DFT results

CuAgC₈N₆ (space group Cm)
functional: HSE06+D3
average distance from Ag to its 3 nearest neighbors: 2.202 Å
average distance from Cu to its 3 nearest neighbors: 1.914 Å

La₄AgAu₃Si₄ (space group Imm2)
functional: r2SCAN
average distance from Ag to its 3 nearest neighbors: 2.550 Å